nickel monosilicide (NiSi) (space group Pnma, No. 62), V_Si–N complex, N coordinated by 2 Si and 2 Ni, one Ni displaced from its site onto the Si sublattice, vacancy formation energy included, N from NH3 with H2 as by-product, removed Si referenced to elemental Si
functional: PBEsol on rescaled r2SCAN geometries
remark: not checked against measurements
heat of solution without zero-point correction: 4.29 eV
dissolution energy with r2SCAN zero-point correction: 3.90 eV